Formula & Symmetry & Case & Method & Remark & Result \\
\hline
β-silicon nitride & P6₃/m & B at an interstitial site (Bᵢ) & DD-RSH-CAM & a lower state may be missing; the guest may have taken a host atom's site; this method missed its lab check & transition level above valence band (-3/-4) 5.75 eV; transition level below conduction band (-3/-4) 1.12 eV \\
Si(OH)₃-OH(aq) hydrolysis via Si–O scission & - & associative pathway in pure water, 4 extra explicit H2O & ωB97M-V/C-PCM//B3LYP-D4 & this method missed its lab check & Gibbs energy of the reactant complex relative to the separated reactants (25 °C) 12.9 kJ/mol; Gibbs energy of the first intermediate relative to the separated reactants (adduct, 25 °C) 95.8 kJ/mol; Gibbs energy of the second intermediate relative to the separated reactants (adduct, 25 °C) 60.9 kJ/mol; Gibbs energy of the third transition state relative to the separated reactants (Si-O breaks, 25 °C) 65.2 kJ/mol; Gibbs energy of the product complex relative to the separated reactants (25 °C) 12.0 kJ/mol \\